Calculated properties

We ran r2SCAN+rVV10 on the reaction Ru(chd)(CO)2* + H2 → RuH(CO)2(chd·H)* (and then RuC8H10O2 leaves to the gas) on amorphous Al2O3 with 7.2 OH per nm², carrying the product of Ru(chd)(CO)3 → Ru(chd)(CO)2* + CO (1.11 nm² cell) (remark: one patch of a glass that a learned potential made; the path runs on past a lower product; the slab has a lower form) and found that its product-state length of the newly formed H–C bond is 1.19 Å and its product-state length of the newly formed Ru–H bond is 1.59 Å.
When the reaction O-H* + CCTBA → O-Co2(CO)6(C6H10·H)* (CCTBA = dicobalt hexacarbonyl tert-butylacetylene) on methylated amorphous SiO2 (a model of SiOCH), with 2.8 Si-CH3 and 1.4 OH per nm² (1.45 nm² cell) is calculated with r2SCAN+rVV10 (remark: one patch of a glass that a learned potential made; the slab may have a lower form), the product-state length of the newly formed H–C bond is 1.09 Å and the product-state length of the newly formed Co–O bond is 1.95 Å.